Calculations on a 2D slab of NbS2Se2W (uniaxial ε = -0.5% along the shortest lattice translation) with DFT-PBEsol yield a density of states within about 0.2 eV of the Fermi level of 0.537 states/eV per atom, an energy relative to the unstrained cell of 0.320 meV/atom and a uniaxial stress, positive in tension of -0.568 N/m.
With DFT-PBEsol, we obtain for a 2D slab of S4Se2Sn3 (remark: doubtful) an electron affinity of 5.12 eV.
With DFT-PBEsol, we obtain for Ca4Bi2O in I4/mmm (+1.5% uniaxial strain along [001]) a mean transverse strain of -0.302 %.
Calculations on Pb3HfZr2S9 (lead hafnium zirconium sulfide) in P3m1, #156 with DFT-r2SCAN yield a volume of 25.9 Å³ per atom.
Calculations on the Mo-Cu compound MoCu in R-3m, #166 with EAM (force field) yield an elastic constant C44 of 25.48 GPa, a Poisson's ratio (Hill average) of 0.389, a longitudinal speed of sound in a polycrystal of 3.937 km/s, a transverse speed of sound in a polycrystal of 1.680 km/s and an elastic Debye temperature of 228.0 K.
With HSE06@PBE, we obtain for tetragonal zirconium oxide (uniaxially strained by -3% along [001]) a theoretical band gap of 5.75 eV. Experimentally, unstrained ZrO2 (tetragonal, P42/nmc) has a band gap of 5.8 eV.
With DFT-r2SCAN, we obtain for S (elemental sulfur) in P3221, #154 an elastic constant C33 of 121.0 GPa, an elastic constant C44 of 4.29 GPa, a Poisson's ratio (Hill average) of 0.269, a longitudinal speed of sound in a polycrystal of 3.247 km/s, a transverse speed of sound in a polycrystal of 1.825 km/s and an elastic Debye temperature of 200.6 K. In the lab, S (Fddd) shows a Debye temperature of 174 K (calorimetric, from T-cubed law below 20 K). In the lab, S (amorphous, glassy) shows a Poisson's ratio of 0.379 (273 K).
With revTPSS, we obtain for the Tl-Bi compound TlBi in R-3m, #166 (remark: doubtful) an energy relative to the CsCl type structure of -44.94 meV/atom.